Computed values

Q: What does r²SCAN+rVV10 give for the chalcopyrite-ordered GaSb₀.₅As₀.₅ (110) surface?
A: The ionization energy is 4.93 eV.

Task: estimate the r2SCAN result for a neutral Pb vacancy in PbTi2SnO6 (Amm2).
Answer: change of the net moment by a vacancy 0.00 μB

Task: estimate the HSE06+D3 result for HgGa₄Sb₄Te (Pmn2₁).
Answer: volume 28.6 Å³/atom

Q: What does r2SCAN give for the Na₃Mn₂SbO₆ (131) surface (C2/m)?
A: The adsorption energy of CO on a metal or metalloid ion is -0.21 eV.

Task: estimate the r2SCAN result for TmCuGa (Imm2).
Answer: density 9.30 g/cm³, energy above competing phases -46 meV/atom and states at Fermi level 0.37 per eV per atom

Task: estimate the HSE06 result for Pb₂ZrSe₄ (Pbam).
Answer: computed band gap 1.31 eV

Q: What does r²SCAN, harmonic give for V₃GeN (Cmcm)?
A: The lowest optical phonon at Γ (negative if imaginary) by r2SCAN is 131 cm⁻¹, the highest phonon at Γ without the LO shift by r2SCAN is 667 cm⁻¹, the lowest phonon among the waves that double the cell (negative if imaginary) by r2SCAN is -88 cm⁻¹, the most imaginary phonon (negative, or 0 if there is none) by r2SCAN is -88 cm⁻¹ and the top of the phonon spectrum by r2SCAN is 669 cm⁻¹.

Task: estimate the r2SCAN result for Li4Ag7Cd (P-1).
Answer: volume 16.8 Å³/atom

Task: estimate the HSE06 result for copper tantalum telluride (P4̄3m).
Answer: computed band gap 1.86 eV

Q: What does r²SCAN+U give for the ilmenite-type magnesium metatitanate (0001) surface (on: anion)?
A: The adsorption energy of H on an anion is 0.51 eV.

Task: estimate the r²SCAN+rVV10 result for Ag₂SnTe₃ (Imm2).
Answer: density 6.03 g/cm³, energy above competing phases 41 meV/atom, cohesive energy 3.00 eV/atom and states at Fermi level 0.09 per eV per atom

Task: estimate the r2SCAN result for YRhSb (F-43m) (no spin).
Answer: density 7.52 g/cm³, cohesive energy 5.09 eV/atom and states at Fermi level 0.964 per eV per atom